{"formula": "non-crystalline InGaZnO4 formed by cooling at 3 kelvin per picosecond", "case": "O atom (neighbours Ga at 1.84 Å (which has 4 O), Zn at 1.94 Å (4 O), In at 2.14 Å (6 O); 3.08 Å from the defect) at an O vacancy (charge +2; the missing O was bonded to 1 Ga and 2 Zn; nearest metals Ga at 2.0 Å, Zn at 2.1 Å, Zn at 2.7 Å, Ga at 3.1 Å and Ga at 3.1 Å), spectrum broadened by 1 eV, photon energies calibrated using the experimental ZnO peak", "xc": "r2SCAN with half a core hole", "remark": "such values missed their lab check; a learned potential made the glass; the structure isn't a minimum in HSE06; includes a lasting rearrangement of the glass", "onset energy of the oxygen K-edge NEXAFS spectrum at the 0.25 Mb level [eV]": 532.06, "O K-edge XAS centroid (528–548 eV) [eV]": 538.79, "oxygen K-edge absorption peak energy (1st of 4 peaks) [eV]": 534.6, "O K-edge XAS peak position (peak 2 of 4) [eV]": 538.1, "O K-edge absorption peak energy (3rd of 4 peaks) [eV]": 542.8, "O K-edge XAS peak position (4th of 4 peaks) [eV]": 546.3}